DFT results

Task: estimate the RPBE//rev-vdW-DF2 result for the dissociation step *CFCO → *CF + *CO on the (211) facet of Rh (remark: not checked against measurements).
Answer: reaction energy relative to isolated adsorbed species, without coadsorbate interactions -1.37 eV

Task: estimate the RPBE//rev-vdW-DF2 result for the decomposition of surface-bound H<sub>2</sub> to 2 surface-bound hydrogen atoms on Ru(0001) already carrying 7.9 H per nm² (1.02 nm² cell) (remark: not checked against measurements).
Answer: reaction energy relative to isolated adsorbed species, without coadsorbate interactions -0.62 eV